Simulation summary

Calculations on a sheet of SnGeBr2I2 [P2/m] (2 layers) with r²SCAN+rVV10 yield a calculated minimum vertical band gap of 2.140 eV.